Computed values

ordered InSb$_{0.6}$As$_{0.4}$ (space group C2) / PET-OMat-S (machine-learned potential) / lowest optical-branch frequency at the BZ center (negative for an imaginary mode): 48.20 cm-1
B20 CrGe (space group P213), -3% biaxial strain in the (001) plane, other dimensions held / MACE-MPA-0 (machine-learned potential) / energy relative to the unstrained structure: 29.48 meV per atom / mean in-plane stress (negative in compression): -12.52 GPa
CsHgTlCl6 (space group P312), +3% uniaxial strain along [11-20], other dimensions held / AM05 / electron effective mass m*: 0.88 m_e
MgCu$_{2}$Ga (space group I$\bar{4}$m2) / MACE-MPA-0 (machine-learned potential) (remark: without LO-TO splitting) / highest Γ-point phonon frequency: 279 cm-1
Ge$_{7}$C (space group Pmm2), +2% biaxial strain in the (010) plane / GFN1-xTB (tight binding) / atomic volume: 21.7 A^3/atom
Sn$_{5}$ZnSe$_{5}$Te (space group Pmm2) / r2SCAN meta-GGA / mass density: 5.875 g/cm³ / average nearest-neighbor distance: 2.804 Å / lattice parameter along the a axis: 4.205 Å / unit-cell edge length b: 5.964 Å / unit cell dimension c: 13.32 Å / mean Sn-site bond distance (CN = 4): 2.937 Å
IrCu$_{2}$Al$_{4}$ (space group Cmmm) / r2SCAN meta-GGA / calculated bandgap energy: 0.00 eV
ordered Ba$_{0.25}$Sr$_{0.5}$Ca$_{0.25}$MgCd$_{2}$Co (space group I4/mmm) / HSE06 hybrid DFT / calculated bandgap energy: 0.00 eV